Simulation summary

We ran DFT (r2SCAN) on the Zr-Ni-Ru-Ga compound Zr3NiRu2Ga3 in P-62m, No. 189 and found that its Bader volume averaged over Zr sites is 13.7 Å³, its Bader volume averaged over Ni sites is 15.3 Å³, its Bader volume averaged over Ru sites is 21.6 Å³ and its Bader volume averaged over Ga sites is 16.1 Å³.
When CdV2O6 (C2/m) is measured, the density is 4280 kg/m³, or 4.28 g/cm³. When cadmium metavanadate (CdV2O6) in C2/m, No. 12 is calculated with DFT (r2SCAN), the shear modulus G is 28.9 GPa, the modulus of elasticity in tension is 69.5 GPa, the ν is 0.20, the ρ is 4.20 g/cm3, the bulk modulus (K) is 21.9 GPa and the AU is 4.9.